First-principles data

## C12H16Cl3N8Ru (C2/c)
r2SCAN+rVV10 results
formation energy: -0.19 eV per atom

## LiBiI4 (P2/m)
r2SCAN shifted to the HSE06 gap+SOC results
refractive index at 589 nm (at 45° from c): 3.00
refractive index at 589 nm (at 26° from a): 3.36
refractive index at 589 nm (along b): 3.36

## Pd2TiTe6 (C2/m)
HSE results
calculated band gap: 0.00 eV

## Ir2Fe (C2/m)
r²SCAN results
resistivity times mean free path along worst axis: 29.7 ×10⁻¹⁶ Ω m²

## ordered W0.5Mo0.5Ni2 (Pmmm)
r²SCAN results
plasma frequency: 5.16 eV
rms Fermi velocity: 4.37 ×10⁵ m/s
resistivity times mean free path: 9.02 ×10⁻¹⁶ Ω m²
lowest plasma frequency: 3.67 eV
highest plasma frequency: 6.72 eV
resistivity times mean free path along best axis: 5.89 ×10⁻¹⁶ Ω m²

## Rh2DySi2 (I4/mmm)
r²SCAN results
field gradient Vzz (Rh): -1.46 ×10²¹ V/m²
field gradient's asymmetry (Rh): 0.00
field gradient Vzz (Si): 0.73 ×10²¹ V/m²
field gradient's asymmetry (Si): 0.00

## La2Pd3AuSn2 (P3m1)
r²SCAN results
states at Fermi level with spin-orbit coupling: 0.55 per eV per atom

## La4Ge2As (I-42d)
r²SCAN results
log moment slope with log volume: 7.22
hydrostatic bulk modulus: 55.4 GPa

## AgPdO5P (P-1)
r²SCAN results
volume: 11.8 Å³ per atom

## Rh3Ta2 (Fdd2)
r²SCAN results
electrons per atom (filled shells, Ta 5d): 3.8
band centre from the Fermi level (filled shells, Ta 5d): -3.18 eV
electrons per atom (filled shells, Rh 4d): 8.2
band centre from the Fermi level (filled shells, Rh 4d): -3.34 eV

## Pd2TlS3 (P-3m1)
r2SCAN shifted to the HSE06 gap results
refractive index at long wavelengths: 3.88
electronic permittivity: 15.0
refractive index at 589 nm: 3.45
birefringence at long wavelengths: 0.075
birefringence at 589 nm: 0.919
onset of direct absorption at 1 per μm: 1.11 eV

## Sr2NiRuO6 (Fm-3m)
r2SCAN+U results
permittivity at 633 nm (ε1): 11
permittivity at 633 nm (ε2): 3.4

## C8H5FeNO2S (P2_1/m)
r2SCAN+rVV10 results
electrons per atom (filled shells, C 2p): 2.6
band centre from the valence band top (filled shells, C 2p): -5.53 eV
electrons per atom (filled shells, O 2p): 4.4
band centre from the valence band top (filled shells, O 2p): -6.79 eV
electrons per atom (filled shells, S 3p): 4.3
band centre from the valence band top (filled shells, S 3p): -1.70 eV

## Co2Sb3 (R-3c)
r²SCAN results
plasma frequency: 2.82 eV
rms Fermi velocity: 3.42 ×10⁵ m/s
resistivity times mean free path: 23.1 ×10⁻¹⁶ Ω m²
lowest plasma frequency: 2.55 eV
highest plasma frequency: 2.94 eV
resistivity times mean free path along best axis: 21.8 ×10⁻¹⁶ Ω m²

## TiTlCsCl6 (P312)
r²SCAN results
r2SCAN gap without the coupling: 2.15 eV

## Ga3ZnCu (P-1)
r²SCAN results
field gradient Vzz (Cu): 0.79 ×10²¹ V/m²
field gradient's asymmetry (Cu): 0.77
quadrupole coupling size (Cu): 4.20 MHz
highest NQR line (Cu): 2.30 MHz
field gradient Vzz (Zn): -3.99 ×10²¹ V/m²
field gradient's asymmetry (Zn): 0.34

## BaYAgTe3 (Cmcm)
r2SCAN+rVV10 results
mean Bader basin volume (Ag): 22.1 Å³
mean Bader basin volume (Ba): 28.3 Å³
mean Bader basin volume (Y): 16.5 Å³
mean Bader basin volume (Te): 41.8 Å³

## GaInPd2Ca (P4/nmm)
r²SCAN results
field gradient Vzz (Ca): 0.84 ×10²¹ V/m²
field gradient's asymmetry (Ca): 0.00
quadrupole coupling size (Ca): 0.826 MHz
highest NQR line (Ca): 0.177 MHz
field gradient Vzz (In): -3.81 ×10²¹ V/m²
field gradient's asymmetry (In): 0.00

## C13H15NOS2 (P21)
r2SCAN+rVV10 results
formation energy: -0.11 eV per atom

## Cs3Rb3MnCl8 (R-3m)
r2SCAN+U+rVV10 shifted to the HSE06 gap results
refractive index at 589 nm (across c): 1.57
refractive index at 589 nm (along c): 1.58

## AlMo3V4 (P4/mmm)
r²SCAN results
resistivity times mean free path along worst axis: 15.7 ×10⁻¹⁶ Ω m²

## GaN5O14 (C2)
r2SCAN+rVV10 results
hole mass (at 16° from a): 30 m_e

## Ga2IrCo (Fm-3m)
r²SCAN results
states at Fermi level with spin-orbit coupling: 0.26 per eV per atom

## Ca3Se2O6I2 (C2/c)
r²SCAN results
energy above hull: 0.0 meV/atom
cohesive energy: 4.39 eV/atom
density: 4.17 g/cm³
formation energy with spin-orbit coupling: -2.009 eV/atom